DFT results

Crystal; Space group; System; Method; Remark; Result
distorted cubic TaN(100), bare, with adsorbed N2H4; -; intact molecule, surface coverage 0.65 nm^-2; r2SCAN+rVV10; "the thin slab distorts; the surface is metastable, as it has a lower form"; "substrate deformation energy E_def,sub 0.25 eV; adsorbate distortion energy 0.18 eV; interaction energy (E_int) of the distorted fragments, adsorbate and surface -2.28 eV; nonlocal vdW term of the adsorption energy -0.32 eV; change in zero-point vibrational energy on adsorption 0.10 eV; harmonic wavenumber of the highest-frequency adsorbate mode 3465 cm^-1"
a-SiO2 (4.1 OH/nm²); -; "reaction Ru(PhEt)(Et-chd) → Ru(PhEt)* + Et-chd (Ru(PhEt)(Et-chd) = (1-ethyl-1,4-cyclohexadiene)(ethylbenzene)ruthenium) at a full inhibitor layer of bis(dimethylamino)dimethylsilane (bound by SiMe2(NMe2)2 + H* → SiC4H12N* + C2H7N; 2.1 per nm²), less one molecule per cell,, simulation cell cross-section 1.45 nm²"; optB88-vdW//r2SCAN+rVV10; "not checked against measurements; one patch of a glass that a learned potential made; other bonds change too; the reference layer relaxed to a lower form; the slab has a lower form"; "adsorbed-product state energy with respect to the isolated reactants 0.32 eV; ΔE_rxn (separated reactants → separated products) 2.21 eV"
elementary step CCHCHCHC* + * → CHCHC* + CHC* on Al-terminated Al3Ta(110); -; -; harmonic transition-state theory on r2SCAN+rVV10//rev-vdW-DF2; the same calculation in rev-vdW-DF2 missed its lab check on barriers; "log10 of the forward rate constant in s⁻¹ at 200 °C -4.3; log10 of the forward rate constant in s⁻¹ at 300 °C -1.3; log10 of the forward rate constant in s⁻¹ at 400 °C 0.9; log10 of the site-normalized backward rate constant in s⁻¹ at unit coverages, 300 °C 2.3"
cobalt; P6_3/mmc, #194; randomly located carbon interstitial defects (C_i), c = 12.0/100 per lattice site, FM starting guess, static ions, averaged over current directions; r2SCAN + Kubo-Greenwood on PBEsol geometries; "not checked against measurements; functionals differ widely on it; this functional tends to overestimate metals' moments"; "spin-up residual resistivity (spin parallel to the initial moments) 120 μΩ cm; spin-resolved residual resistivity for spin opposite to the starting magnetization 160 μΩ cm"
gas-phase dissociative electron attachment e⁻ + Ta(vinyl)F4 → TaF4 + C2H3⁻; -; -; r2SCAN-D4//ωB97X-D3(BJ); not checked against measurements; minimum energy thermochemically required for the reaction at 0 K 2.81 eV
bare Cu(111); -; "reaction HfCpCl3 → Hf(C5H5)Cl2* + Cl* (HfCpCl3 = trichloro(cyclopentadienyl)hafnium) at a full inhibitor layer of acetylacetone (enol) (bound by Hacac → C5H7O2* + ½ H2; 2.7 per nm²), 1.48 nm² cell, gas at 10 Pa"; transition-state theory on optB88-vdW//r2SCAN+rVV10; "not checked against measurements; a higher saddle may lie on the way; the inhibitors move aside, over an unknown barrier; the product can fall back, so it assumes a further step that takes 1 s; with estimated vibrations"; "log10 of the net rate per site in s⁻¹ at 150 °C, ignoring competing reactions -13.4; log10 of the net rate per site in s⁻¹ at 250 °C, ignoring competing reactions -13.5; log10 of the net rate per site in s⁻¹ at 350 °C, ignoring competing reactions -13.5"
sapphire (alumina); -; Y on the Al site neighboring an Al vacancy defect, at the energy minimum of the migration path; HSE; "a rival form or path lies close; not checked against measurements"; "min eig(Pij), elastic dipole tensor, q = -3, EF − E_VBM = 0 (positive for expansion) 3.8 eV; second-largest principal value of the elastic dipole tensor Pij at q = -3 with the Fermi level at the valence band edge (positive sign for expansion) 42.3 eV; largest principal value of the elastic dipole tensor in charge state -3 with the Fermi level at the VBM (positive for lattice expansion) 42.3 eV"
amorphous Ga2O3; -; "O atom (bonded to 3 Ga; 2.44 Å from the defect) at interstitial H (charge -1; as a hydroxyl; nearest metals Ga at 2.5 Å, Ga at 2.6 Å, Ga at 2.6 Å, Ga at 2.7 Å and Ga at 3.0 Å)"; HSE06 on r2SCAN geometries; "such values missed their lab check; a learned potential made the glass; metals trap two of the electrons, and in HSE06 such forms are almost never as stable as charge +1"; oxygen-17 quadrupolar coupling C_Q 4.85 MHz
gallium nitride; P6_3mc, #186; ordered Al-for-Ga substitution (1 per 6 Ga sites), wurtzite phase, neutral Ga5AlN6 cell with P31m symmetry, sheared on the (10-10) plane in the [-12-10] direction, all other stresses relaxed to zero; GGA-PBEsol; "not checked against measurements; earlier instabilities weren't tested"; "ideal shear strength (ISS) taken as the first peak in true stress 18.9 GPa; critical engineering shear strain at the stress peak 28 %; change in ideal shear strength relative to the pure host -1.2 %"
reaction CpH* → (Cp)* + H* on Si-terminated IrSi(011) (axes b < a < c); -; -; harmonic transition-state theory on RPBE//rev-vdW-DF2; -; "log10 of the forward rate constant in s⁻¹ at 200 °C 3.6; log10 of the forward rate constant in s⁻¹ at 300 °C 5.3; log10 of the forward rate constant in s⁻¹ at 400 °C 6.6; log10 of the site-normalized backward rate constant in s⁻¹ at unit coverages, 300 °C 6.7; log10 of the reactive sticking coefficient at 300 °C -7.9"
tetragonal (P42/nmc) Hf0.5Zr0.5O2:Lu with Lu at a cation-site fraction of 18.8% and compensating V_O at an O-site fraction of 4.69%; -; fully relaxed, single Hf13Zr13Lu6O61 SQS; HSE; "not checked against measurements; the tetragonal cell is distorted, and is tetragonal only on average; nearer to cubic than to tetragonal"; "shortest pseudocubic lattice parameter 5.115 Å; second-longest pseudocubic lattice parameter 5.133 Å; longest pseudocubic lattice parameter 5.142 Å"
gaseous CF3; -; name: trifluoromethyl radical; B2GP-PLYP-D3(BJ)//ωB97X-D3(BJ); -; "first adiabatic ionization energy 9.07 eV; AEA 1.66 eV"